a free-standing (001) film of 4 cation layers cut from polar orthorhombic (Pca21) Hf0.5Zr0.5O2, polar axis c, Hf and Zr in alternate planes, with 2 H2O taken up on each face and 1 × (H⁺ taken off on the positive face and H⁺ added on the negative face) per 26 Å² cell by r2SCAN on r2SCAN+rVV10 geometries (remark: not checked against measurements; sensitive to the arrangement of H) → vacuum level at the polarization's positive face minus that at its negative face 0.41 eV
polar o-phase (Pca21) ZrO2 (001) film with 6 layers of metal ions and vacuum on both sides, 4 adsorbed H2O per face in a 27 Å² cell, negative face given 1 H⁺ taken from the positive face, polar direction c by PBEsol on r2SCAN+rVV10 geometries (remark: not checked against measurements; some molecules are loosely bound and turn easily; sensitive to the arrangement of H) → vacuum level at the polarization's positive face minus that at its negative face -0.23 eV
polar o-phase (Pca21) HfO2 (001) film with 6 layers of metal ions and vacuum on both sides, P along c, 1 F⁻ added to the P+ surface and 1 H⁺ to the P− surface per 26 Å² by HSE06 on r2SCAN+rVV10 geometries (remark: not checked against measurements; sensitive to the arrangement of H) → vacuum level at the polarization's positive face minus that at its negative face -0.02 eV